First-principles data

O-vacancy defect near the interface of an amorphous SiO2 film on amorphous InGaZnO4 (model #2), 5.4 Å into the amorphous SiO2 from interface 1, total charge 0, reaction: Si-Si + H2S → Si-SH + H-Si | RPBE (remark: one path at one site in one model; an end point may not be fully relaxed; the path dips below its start; not checked against measurements) | energy of the initial state relative to the neutral site alone and H2S in the gas 1.03 eV